Simulation summary

Formula, Symmetry, System, Functional, Remark, Defect formation energy [eV]
kononovite (NaMgSO4F), -, "neutral F vacancy, vs. pure elements, 32 atoms/cell", DFT-PBEsol, -, 6.7
TiMoAl4, I-4m2, "neutral Al vacancy (next to 8 Al and 4 Mo), 48-atom cell, from the pure elements", r²SCAN+SOC, doubtful: it includes the strain energy of another functional's geometry, 1.5
trigonal Hf4ZrS9Te, P3m1, "neutral S vacancy (site 5 of 9), vs. pure elements, 45 atoms/cell", HSE06+D3(BJ), doubtful: it includes the strain energy of another functional's geometry, 5.0
Zn8SSe7, Cm, "neutral S-on-Se antisite (site 5 of 5), 32-atom cell, from the pure elements", DFT-r2SCAN, -, -0.3
triclinic Hf2Zr2N3, P-1, "neutral Zr vacancy, vs. pure elements, 28 atoms/cell", DFT-r2SCAN, -, 3.0
orthorhombic SrGa2S2Se2, Cccm, "neutral S-on-Se antisite, vs. pure elements, 42 atoms/cell", MS1, doubtful: it includes the strain energy of another functional's geometry, -0.3
GeSi3C3Sn, P3m1, "neutral C vacancy (site 2 of 6), 48-atom cell, from the pure elements", DFT-PBEsol, -, 2.6
trigonal Ru2Cu7Al3, P3m1, "neutral Al-on-Ru antisite (next to 4 Al, 9 Cu and 1 Ru), vs. pure elements, 36 atoms/cell", optB88-vdW, doubtful: it includes the strain energy of another functional's geometry, -1.0
monoclinic GaAl4PSb4, Cm, "neutral Al-on-Sb antisite (next to 3 Al and 1 Ga), vs. pure elements, 30 atoms/cell", DFT-HSE06, doubtful: it includes the strain energy of another functional's geometry, 2.9
Zr6BI12, R-3, "neutral Zr vacancy, 38-atom cell, from the pure elements", BEEF-vdW, doubtful: it includes the strain energy of another functional's geometry, 2.7
tetragonal Zr2PdAu, P4/mmm, "neutral Au vacancy, vs. pure elements, 32 atoms/cell", DFT-PBEsol, -, 2.5
Y4Pd3Cu, Pmm2, "neutral Y vacancy (next to 2 Cu and 5 Pd), 32-atom cell, from the pure elements", PET-MAD-S 1.6 (machine-learned potential), -, 3.0
Na2TiGeO5, P4/nmm, "neutral Ti vacancy, 36-atom cell, from the pure elements", vdW-DF, doubtful: it includes the strain energy of another functional's geometry, 15.2
orthorhombic CuPbAsS3, Pmn21, "neutral As-on-S antisite (site 4 of 4), vs. pure elements, 24 atoms/cell", SCAN+rVV10, doubtful: it includes the strain energy of another functional's geometry, 1.6
PtPd2Te6, P-3m1, "neutral O interstitial, 36-atom cell, from the pure elements", DFT-PBEsol, -, 0.0
trigonal CaZnGe, P31m, "neutral Ca-on-Ge antisite (3-fold site), vs. pure elements, 27 atoms/cell", DFT-r2SCAN, -, 4.2
BaIrRhO6, P312, "neutral Li interstitial, 27-atom cell, from the pure elements", vdW-DF3-opt1, doubtful: it includes the strain energy of another functional's geometry, -2.5
monoclinic Fr2AlSb2, C2/c, "neutral Al vacancy, vs. pure elements, 30 atoms/cell", PET-MAD-S 1.6 (machine-learned potential), -, 1.5
monoclinic In7P2Sb5, Cm, "neutral Sb vacancy (site 1 of 5), vs. pure elements, 42 atoms/cell", vdW-DF-cx, doubtful: it includes the strain energy of another functional's geometry, 1.6
triclinic SnZnO2, P-1, "neutral Sn vacancy (4-fold site), vs. pure elements, 32 atoms/cell", PET-OMAD-S (machine-learned potential), -, 2.1
tetragonal TiPd8, I4/mmm, "neutral N in an interstitial position, in the palladium-rich limit, using a cell of 27 atoms", r²SCAN+rVV10, doubtful: it includes the strain energy of another functional's geometry, 0.5
Fr2GeAs2, C2/c, "neutral Ge-on-As antisite, 30-atom cell, from the pure elements", DFT-r2SCAN, -, 1.3
orthorhombic Sr4PtPd5P6, Immm, "neutral Sr interstitial, vs. pure elements, 32 atoms/cell", DFT-r2SCAN, -, 3.3
orthorhombic Hf4Zr2C3N3, Pmm2, "neutral Hf vacancy (site 4 of 4), vs. pure elements, 24 atoms/cell", DFT-HSE06, doubtful: it includes the strain energy of another functional's geometry, 5.0
trigonal Zr6RhAs2, P31m, "neutral Zr vacancy (13-fold site), vs. pure elements, 27 atoms/cell", AM05, doubtful: it includes the strain energy of another functional's geometry, 3.3
RbK2Bi, Fm-3m, "neutral Rb vacancy, 32-atom cell, from the pure elements", r²SCAN+D3(BJ), -, 0.9
hexagonal ScZrPd4Ga2, P-6m2, "neutral Zr interstitial, vs. pure elements, 32 atoms/cell", PET-MAD-S 1.6 (machine-learned potential), -, 1.0
trigonal Sn4S3Se2Te3, P3m1, "neutral S vacancy (site 1 of 3), vs. pure elements, 36 atoms/cell", HSE06+D3(BJ), doubtful: it includes the strain energy of another functional's geometry, 0.9
hexagonal In2AlAs3, P63mc, "neutral As-on-In antisite (site 2 of 2), vs. pure elements, 36 atoms/cell", rev-vdW-DF2, doubtful: it includes the strain energy of another functional's geometry, 1.3
Zr3C2Sn, P63/mmc, "neutral Zr vacancy (3-fold site), 36-atom cell, from the pure elements", DFT-r2SCAN, -, 5.0
triclinic LaRhAl11, P-1, "neutral Al vacancy (next to 9 Al, 2 La and 1 Rh), vs. pure elements, 26 atoms/cell", LAK, doubtful: it includes the strain energy of another functional's geometry, 0.7
YScB4, P6/mmm, "neutral Y-on-Sc antisite, 24-atom cell, from the pure elements", rev-vdW-DF2, doubtful: it includes the strain energy of another functional's geometry, 0.9